Q: What does rev-vdW-DF2 give for HfH(cyclo[CCHCHCHCH])(NH) adsorbed on Hf/N-terminated HfN(100)?
A: The maximum C-C bond length within the adsorbate is 1.46 angstrom, the Hf–H bond length in the adsorbate is 1.94 angstrom and the Hf–N bond length in the adsorbate is 1.99 angstrom.